Calculated properties

## NH2/H-terminated AlN(10-10) (one NH2 on each top-layer Al, one H on each top-layer N), surface N atom (bonded to 3 H and Al; donating 2 H bonds to F, donating an H bond to N; 0.1 Å above the adsorbate-free surface's top heavy atom) beside intact adsorbed WF6, surface coverage 1.08 nm⁻²
r²SCAN+rVV10 results
remark: at best metastable, as a reacted form is lower; a bond of the surface opens
shortest N-H bond distance: 1.02 Å
largest bonded N–H distance: 1.05 Å
N-Al bond distance: 1.92 Å
shortest H···acceptor distance for H-bonds donated to F: 1.89 Å
donated H-bond length (H···N): 1.82 Å

## Si(100)-(2×1):H,NH2 with one of each on every dimer and all NH2 along the same edge of the row, surface N atom (bonded to 2 H and Si, and to Si of the adsorbate; 0.1 Å above the adsorbate-free surface's top heavy atom) beside intact adsorbed SiF4, surface coverage 0.85 nm⁻²
r²SCAN+rVV10 results
shortest N-H bond distance: 1.02 Å
largest bonded N–H distance: 1.03 Å
N-Si bond distance: 1.84 Å
N–Si(ads) bond length: 2.00 Å